Within r²SCAN, HfZr₂C₃ (Immm, no. 71) (remark: doubtful: it includes the strain energy of another functional's geometry) is found to have a ΔE_mix vs. Fm3̄m ZrC and Fm3̄m HfC of 4.215 meV/atom. Within SevenNet-0 (machine-learned potential), HfZr₃C₄ (Pm3̄m, no. 221) is found to have a ΔE_mix vs. Fm3̄m ZrC and Fm3̄m HfC of 0.861 meV/atom.